DFT results

ωB97X-D3(BJ) predicts that gaseous AlBr3(NCMe)⁺ (doublet, cation of: (acetonitrile)tribromoaluminium) has a most positive spin population of an individual bromine atom from Hirshfeld analysis of 0.50 and a Hirshfeld spin population on the acetonitrile ligand of 0.00. ωB97X-D3(BJ) gives gaseous GaBr3(thf)⁺ (doublet, cation of: tribromo(tetrahydrofuran)gallium) a most positive spin population of an individual bromine atom from Hirshfeld analysis of 0.49 and a Hirshfeld spin population on the tetrahydrofuran ligand of 0.00. ωB97X-D3(BJ) predicts that gaseous SnBr3I⁻ (doublet, anion of: tribromoiodotin) has a most positive spin population of an individual bromine atom from Hirshfeld analysis of 0.21 and a Hirshfeld atomic spin population of iodine of 0.32. ωB97X-D3(BJ) gives gaseous BBr3(CO)⁻ (doublet, anion of: tribromo(carbonyl)boron) a most positive spin population of an individual bromine atom from Hirshfeld analysis of 0.05 and a Hirshfeld Nα − Nβ for the carbonyl ligand of 0.81.